Zr-Ag compound ZrAg₅ (P4/mmm) by PET-MAD-S 1.6 (machine-learned potential) => lowest optical phonon at the zone centre (negative if imaginary) 62.07 cm⁻¹